β-ZrF$_{4}$ (100) facet, reaction Zr* + 4 F* + 3 CH4(g) → Zr vacancy + ZrF(CH3)3(g) + 3 HF(g) at a top Zr atom (originally bonded to 6 F), surface area of 1.54 nm² per cell by ωB97M-V//r2SCAN+rVV10 (remark: r2SCAN+rVV10 missed its lab check on which materials etch) -> overall reaction energy per atom removed 10.77 eV
beta-trisilicon tetranitride, $\mathrm{Si_{N}}$, q = +2, S = 1/2, 3-fold coordinated N site with a mean Si–N distance of 1.73 Å, approximate C1 symmetry by DFT-HSE06 -> net spin on all the N atoms 0.42 electrons, net spin on all the Si atoms 0.58 electrons
F on O's site in amorphous In-Ga-Zn oxide (In:Ga:Zn = 10:1:1), Fermi level at the conduction band minimum, against ½F2 and ½O2 by DFT-HSE06 (remark: a learned potential made the glass; not checked against measurements; some sites trap no further electrons) -> standard deviation over sites of the formation energy (charge +1) 0.26 eV
cubic yttrium sesquioxide (Ia$\bar{3}$), ($\mathrm{V_{O}}$–$\mathrm{V_{O}}$) defect complex, charge -1, spin 1/2, about C2 symmetry, nucleus: O with 4 Y at 2.22 to 2.30 Å, 4.54 Å from the atom with the most spin, mean of 2 alike by DFT-HSE06 -> isotropic ¹⁷O hyperfine coupling a -6.24 MHz, axial ¹⁷O hyperfine coupling b (A∥ = a + 2b) -1.49 MHz, quadrupole coupling eQVzz/h of ¹⁷O -1.01 MHz, field-gradient asymmetry η 0.81, net spin on the atom (in its Voronoi cell) 0.032 electrons, net s spin on the atom (in its PAW sphere) 0.001 electrons
a-InGaZnO$_{4}$, O atom (of a hydroxyl; neighbours In at 2.15 Å (which has 6 O), In at 2.25 Å (6 O), In at 2.51 Å (6 O); H at 0.991 Å; 0.99 Å from the defect) at interstitial H (charge +1; as a hydroxyl; nearest metals In at 2.5 Å, In at 2.7 Å, Ga at 2.7 Å, Ga at 2.9 Å and In at 3.1 Å) by LAK with a full core hole on r2SCAN geometries (remark: such values missed their lab check; a learned potential made the glass) -> shift of the onset of the O K-edge absorption (relative to the same atom without the defect) 2.33 eV, shift of the centroid of the O K-edge absorption (relative to the same atom without the defect) 1.12 eV
Cu (copper) (Fm$\bar{3}$m), pair of substitutional Mo and P atoms on the Cu sublattice, supercell of 108 sites, pair distance 4.46 Å, ideal sites 4.37 Å apart, 2 shared host neighbours by PBEsol on rescaled r2SCAN geometries (remark: the same calculation in r2SCAN missed its lab check on indium's pairs in Cu and Ag) -> binding energy (positive if they attract) 0.079 eV
NiSi2 (Fm-3m), randomly placed interstitial O atoms, 12.1 per 100 lattice sites, atoms at rest, averaged over directions by LDA + Kubo-Greenwood on PBEsol geometries (remark: not checked against measurements; many defects may have changed form on relaxing; not fully relaxed) -> residual resistivity 204 μΩ cm, residual resistivity per defect concentration 17 μΩ cm per % of sites
a regular Si-Si bond near the interface of SiO2 on Si0.75Ge0.25(001) strained to Si, 1.6 Å into the Si0.75Ge0.25 from interface 1, at a site bonded to 1 O + 3 Si by DFT-HSE06 (remark: one site in one model; one charge is only metastable; this method missed its lab check; includes rebonding) -> vertical level above valence band of Si0.75Ge0.25 (charge +1 to 0) 0.38 eV, relaxation energy after the vertical transition (charge +1 to 0) 1.50 eV, mass-weighted displacement ΔQ between the charge states (+1/0) 10.7 amu^½ Å